Computed values

formula & symmetry & method & result \\
\hline
Cs2LiCrS4 & Fddd & r²SCAN+rVV10 & Li quadrupolar coupling magnitude 0.043 MHz; highest nuclear quadrupole resonance frequency of lithium 0.022 MHz; EFG tensor eigenvalue Vzz for Cr -4.01 ×10²¹ V/m²; EFG asymmetry (Cr) 0.68; Cr quadrupolar coupling magnitude 14.5 MHz; highest nuclear quadrupole resonance frequency of chromium 7.82 MHz \\
SrCaPbCl6 & P42nm & r²SCAN+rVV10 & Ca quadrupolar coupling magnitude 0.818 MHz; highest nuclear quadrupole resonance frequency of calcium 0.164 MHz; EFG tensor eigenvalue Vzz for Pb 5.41 ×10²¹ V/m²; EFG asymmetry (Pb) 0.62 \\
Y8MgS4 & I4/m & r²SCAN+rVV10 & S quadrupolar coupling magnitude 1.12 MHz; highest nuclear quadrupole resonance frequency of sulfur 0.563 MHz \\
LaHf2Ni9 & R-3m & r2SCAN meta-GGA & Hf quadrupolar coupling magnitude 620 MHz; highest nuclear quadrupole resonance frequency of hafnium 133 MHz \\
SrCuMnTe3 & P21/m & r²SCAN+rVV10 & Cu quadrupolar coupling magnitude 5.19 MHz; highest nuclear quadrupole resonance frequency of copper 2.79 MHz; EFG tensor eigenvalue Vzz for Mn -0.32 ×10²¹ V/m²; EFG asymmetry (Mn) 0.81; Mn quadrupolar coupling magnitude 2.52 MHz; highest nuclear quadrupole resonance frequency of manganese 0.688 MHz \\
V6CoGe & Pm-3 & r2SCAN meta-GGA & Co quadrupolar coupling magnitude 11.6 MHz; highest nuclear quadrupole resonance frequency of cobalt 2.43 MHz; EFG tensor eigenvalue Vzz for Ge 0.35 ×10²¹ V/m²; EFG asymmetry (Ge) 0.30; Ge quadrupolar coupling magnitude 1.66 MHz; highest nuclear quadrupole resonance frequency of germanium 0.274 MHz \\
MnCoAs2 & P-3m1 & r2SCAN meta-GGA & Co quadrupolar coupling magnitude 16.1 MHz; highest nuclear quadrupole resonance frequency of cobalt 3.44 MHz; EFG tensor eigenvalue Vzz for As 4.68 ×10²¹ V/m²; EFG asymmetry (As) 0.01; As quadrupolar coupling magnitude 35.2 MHz; highest nuclear quadrupole resonance frequency of arsenic 17.6 MHz \\
Ba2Pd2Cu & Immm & r2SCAN meta-GGA & Pd quadrupolar coupling magnitude 205 MHz; highest nuclear quadrupole resonance frequency of palladium 57.0 MHz; EFG tensor eigenvalue Vzz for Cu -6.44 ×10²¹ V/m²; EFG asymmetry (Cu) 0.69; Cu quadrupolar coupling magnitude 34.3 MHz; highest nuclear quadrupole resonance frequency of copper 18.4 MHz \\
CuAl2Se3S & P1 & r2SCAN meta-GGA & S quadrupolar coupling magnitude 11.0 MHz; highest nuclear quadrupole resonance frequency of sulfur 5.66 MHz \\
C7H17Cl3NOTa & P-1 & r²SCAN+rVV10 & Ta quadrupolar coupling magnitude 1795 MHz; highest nuclear quadrupole resonance frequency of tantalum 350 MHz; EFG tensor eigenvalue Vzz for O 11.2 ×10²¹ V/m²; EFG asymmetry (O) 0.11; O quadrupolar coupling magnitude 6.91 MHz; highest nuclear quadrupole resonance frequency of oxygen 2.07 MHz \\
MnVO4 & Cmcm & r²SCAN+U & V quadrupolar coupling magnitude 4.09 MHz; highest nuclear quadrupole resonance frequency of vanadium 0.867 MHz \\
TaVP & Pnma & r2SCAN meta-GGA & V quadrupolar coupling magnitude 2.68 MHz; highest nuclear quadrupole resonance frequency of vanadium 0.560 MHz; EFG tensor eigenvalue Vzz for P 2.56 ×10²¹ V/m²; EFG asymmetry (P) 0.36 \\
Ca2Cu7Ga & P-4m2 & r2SCAN meta-GGA & Ga quadrupolar coupling magnitude 8.11 MHz; highest nuclear quadrupole resonance frequency of gallium 4.06 MHz \\
ZnCo2Cl6 & C2/c & r²SCAN+U+rVV10 & Co quadrupolar coupling magnitude 42.7 MHz; highest nuclear quadrupole resonance frequency of cobalt 9.13 MHz \\
Zr2RuZn3 & R-3m & r2SCAN meta-GGA & Ru quadrupolar coupling magnitude 51.0 MHz; highest nuclear quadrupole resonance frequency of ruthenium 15.3 MHz; EFG tensor eigenvalue Vzz for Zn -4.81 ×10²¹ V/m²; EFG asymmetry (Zn) 0.46; Zn quadrupolar coupling magnitude 14.2 MHz; highest nuclear quadrupole resonance frequency of zinc 4.10 MHz \\
C13H10BrNO2 & P-1 & r²SCAN+rVV10 & Br quadrupolar coupling magnitude 549 MHz; highest nuclear quadrupole resonance frequency of bromine 274 MHz \\
HfPt9In2 & P4/mmm & r2SCAN meta-GGA & In quadrupolar coupling magnitude 17.1 MHz; highest nuclear quadrupole resonance frequency of indium 2.85 MHz \\
Sc2CoGeSi & C2/m & r2SCAN meta-GGA & Ge quadrupolar coupling magnitude 46.5 MHz; highest nuclear quadrupole resonance frequency of germanium 7.73 MHz; EFG tensor eigenvalue Vzz for Si -2.71 ×10²¹ V/m²; EFG asymmetry (Si) 0.70 \\
Mg2PdAu & P4/mmm & r2SCAN meta-GGA & Pd quadrupolar coupling magnitude 22.9 MHz; highest nuclear quadrupole resonance frequency of palladium 6.88 MHz \\
Ba6AsN2Br3 & C2/m & r²SCAN+rVV10 & N quadrupolar coupling magnitude 0.227 MHz; highest nuclear quadrupole resonance frequency of nitrogen 0.176 MHz \\
Zr2Ni4ZnAl & P-3m1 & r2SCAN meta-GGA & Zn quadrupolar coupling magnitude 20.6 MHz; highest nuclear quadrupole resonance frequency of zinc 6.19 MHz; EFG tensor eigenvalue Vzz for Al 3.67 ×10²¹ V/m²; EFG asymmetry (Al) 0.00; Al quadrupolar coupling magnitude 13.0 MHz; highest nuclear quadrupole resonance frequency of aluminum 3.90 MHz \\
CaLaRh2In4 & Amm2 & r2SCAN meta-GGA & La quadrupolar coupling magnitude 29.3 MHz; highest nuclear quadrupole resonance frequency of lanthanum 5.90 MHz \\
Ba3Pd4Ga4 & I-43m & r2SCAN meta-GGA & Pd quadrupolar coupling magnitude 42.2 MHz; highest nuclear quadrupole resonance frequency of palladium 12.7 MHz; EFG tensor eigenvalue Vzz for Ga -9.00 ×10²¹ V/m²; EFG asymmetry (Ga) 0.00; Ga quadrupolar coupling magnitude 37.2 MHz; highest nuclear quadrupole resonance frequency of gallium 18.6 MHz \\
PbCdMnF6 & P-31c & r²SCAN+U & Mn quadrupolar coupling magnitude 11.9 MHz; highest nuclear quadrupole resonance frequency of manganese 3.56 MHz; EFG tensor eigenvalue Vzz for F -5.51 ×10²¹ V/m²; EFG asymmetry (F) 0.26 \\